First-principles data

According to r2SCAN+rVV10, monoclinic C7H5ClO2Ru in P21/c has an average partial charge on ruthenium by Bader partitioning of 0.93 e, an average partial charge on hydrogen by Bader partitioning of 0.14 e, an average partial charge on carbon by Bader partitioning of 0.20 e, an average partial charge on oxygen by Bader partitioning of -1.20 e and an average partial charge on chlorine by Bader partitioning of -0.60 e. According to r2SCAN+rVV10, Ba3GaBi3 in Cmce has an average electron effective mass of 0.45 mₑ. At the r2SCAN meta-GGA level, monoclinic TiPt2Cu2 in C2/m shows an Im ε_inter at ħω = 0.5 eV of 25, an Im ε_inter at ħω = 0.75 eV of 19, an Im ε_inter at ħω = 1 eV of 23, an Im ε_inter at ħω = 1.25 eV of 25, an Im ε_inter at ħω = 1.5 eV of 30 and an Im ε_inter at ħω = 2 eV of 28. At the r2SCAN meta-GGA level, tetragonal TiVCo2 in P4/mmm shows an electronic density of states at the Fermi level N(EF) of 0.54 per eV per atom. At the HSE06 hybrid DFT level, orthorhombic SrPdF4 in Fddd shows a computed VBM–CBM gap of 3.34 eV. At the r2SCAN+rVV10 level, C14H23NOSi in P-1 shows a distance to the convex hull of 148 meV per atom, a cohesive energy Ec of 4.55 eV per atom and a crystal density of 1.24 g/cm3. According to r2SCAN meta-GGA, orthorhombic RbRa2BiO5 in Immm has a rubidium 4p occupation number per atom of 6.0, a band center ε_4p − E_VBM of occupied Rb states of -9.85 eV, a bismuth 6s occupation number per atom of 1.0, a band center ε_6s − E_VBM of occupied Bi states of -8.25 eV, a bismuth 6p occupation number per atom of 1.1 and a band center ε_6p − E_VBM of occupied Bi states of -3.27 eV. At the r2SCAN meta-GGA level, orthorhombic K3Ti(O2)2F3 in Cmcm shows a dNN(O–O) of 1.47 Å, a first-neighbor distance r(Ti–O) of 1.90 Å, a first-neighbor distance r(Ti–F) of 1.94 Å, a first-neighbor distance r(K–F) of 2.54 Å and a first-neighbor distance r(K–O) of 2.64 Å. At the r2SCAN meta-GGA level, orthorhombic Y2Pt in Cmc21 shows a ΔEf of -0.94 eV per atom. According to r2SCAN+U+rVV10, RbSn2VBr8 in P-1 has a ΔEf of -1.10 eV per atom. According to r2SCAN meta-GGA, orthorhombic WMnRhIr in Pmmm has an iridium 5d occupation number per atom of 7.9 and a normalized first moment of the occupied Ir 5d projected density of states about EF of -3.64 eV. According to r2SCAN meta-GGA, orthorhombic Cu2O3 in Fdd2 has an elastic stiffness constant C44 of 92.0 GPa, an elastic stiffness constant C55 of 34.7 GPa and an elastic stiffness constant C66 of 93.5 GPa.